First-principles data

Ge₂LaTa₂ in No. 139, (100) in-plane biaxial strain of +1.5%; r²SCAN; volume 20.9 Å³ per atom
H₈NC₃Cl in No. 14, -1.2% strain applied along the [010] axis; PBEsol+D3; calculated band gap 5.80 eV
NbAl5 in R32; HSE; elastic constant C33 285.8 GPa; elastic constant C44 103.4 GPa; Poisson's ratio (Hill average) 0.184; longitudinal speed of sound in a polycrystal 7.715 km/s; transverse speed of sound in a polycrystal 4.801 km/s; elastic Debye temperature 623.0 K
NbO₉Pb₄Ta in No. 158; DD-r²SCANH; calculated band gap 3.41 eV